Simulation summary

HSE06 hybrid DFT run on 2H-AlN, Zr–S defect pair (Zr_Al–S_N), charge -1, spin 1/2, about C1 symmetry, nucleus: Al with 4 N at 1.86 to 1.96 Å, 2.68 Å from the atom with the most spin (remark: the ground state is unsure; the isotropic part lacks core polarization) finished: a_iso(²⁷Al) = -6.36 MHz, ²⁷Al anisotropic hyperfine constant b (A∥ = a + 2b) = 2.58 MHz
DD-PBE0 on HSE06 geometries run on alpha-Al₂O₃, Zn–Zn defect pair (Zn_Al–Zn_Al), charge +1, spin 3/2, about C1 symmetry, nucleus: Al with 6 O at 1.83 to 1.98 Å, 1.95 Å from the atom with the most spin (remark: the ground state is unsure; the isotropic part lacks core polarization) finished: a_iso(²⁷Al) = -9.37 MHz, ²⁷Al anisotropic hyperfine constant b (A∥ = a + 2b) = -0.16 MHz